Compound & Symmetry & Case & Method & Volume [Å³ per atom] \\
\hline
WTaAs$_2$ & Pmm2, no. 25 & under uniaxial strain of -1% in the [001] direction & DFT (PBEsol) & 16.4 \\
Pb3HfNb2O9 & Cmmm & +1% biaxial strain in the (100) plane & WC & 13.6 \\
ordered NiSi$_{0.125}$Ge$_{0.875}$ & Pm, no. 6 & under biaxial strain of +1.6% in the (001) plane & SevenNet-0 (machine-learned potential) & 13.5 \\
AlGa$_5$N$_5$P & P3m1, no. 156 & under biaxial strain of +1.5% in the (0001) plane & PET-OMAD-S (machine-learned potential) & 12.7 \\